{"formula": "nickel gold tin antimonide NiAuSnSb", "sg": "P3m1", "case": "Cd-for-Sn substitution, 1 of 9 replaced", "xc": "r²SCAN", "remark": "doubtful", "energy of substitution [eV]": 0.07}
{"formula": "AuSb3Se3", "sg": "P21/m", "case": "Bi-for-Sb substitution (next to 2 Au and 3 Se), 1 of 12 replaced", "xc": "OFR2", "remark": "doubtful: it includes the strain energy of another functional's geometry", "energy of substitution [eV]": -0.05}
{"formula": "Nb2CN", "sg": "P63/mmc", "case": "B-for-C substitution, 1 of 8 replaced", "xc": "PET-OMAD-S (machine-learned potential)", "energy of substitution [eV]": 0.21}
{"formula": "LaIr3Pt2 intermetallic", "sg": "P6/mmm", "case": "Ba-for-La substitution, 1 of 6 replaced", "xc": "r²SCAN", "remark": "doubtful", "energy of substitution [eV]": 2.34}
{"formula": "La2NiGa8 intermetallic", "sg": "Cmmm", "case": "Sc-for-La substitution, 1 of 6 replaced", "xc": "LDA", "remark": "doubtful: it includes the strain energy of another functional's geometry", "energy of substitution [eV]": -0.05}
{"formula": "yttrium scandium aluminum nitride YSc5AlN7", "sg": "Cm", "case": "O-for-N substitution (site 2 of 7), 1 of 14 replaced", "xc": "GGA-PBEsol", "remark": "doubtful: it relaxed to a cell whose proportions differ from the given one's by over 8%", "energy of substitution [eV]": -3.11}
{"formula": "WMoIrRh", "sg": "Pmmm", "case": "Mn substituting for Rh, 1 in 8", "xc": "MACE-MPA-0 (machine-learned potential)", "energy of substitution [eV]": 0.69}
{"formula": "zinc-blende CdS", "sg": "F-43m", "case": "Pd substituting for Cd, 1 in 16", "xc": "GGA-PBEsol", "energy of substitution [eV]": 2.38}
{"formula": "Cu2CdGeSe3Te", "sg": "Cm", "case": "S substituting for Te, 1 in 4", "xc": "GGA-PBEsol", "energy of substitution [eV]": -0.59}
{"formula": "Hg3Se2Te", "sg": "Pmm2", "case": "In-for-Hg substitution (site 4 of 4), 1 of 12 replaced", "xc": "PET-MAD-S 1.6 (machine-learned potential)", "energy of substitution [eV]": -0.99}
{"formula": "L21 Co2FeAl", "case": "Sn-for-Fe substitution, 1 of 8 replaced", "xc": "GGA-PBEsol", "energy of substitution [eV]": 0.79}
{"formula": "Na5CuO2S", "sg": "P4/mmm", "case": "Ag-for-Cu substitution, 1 of 4 replaced", "xc": "vdW-DF2", "energy of substitution [eV]": 0.86}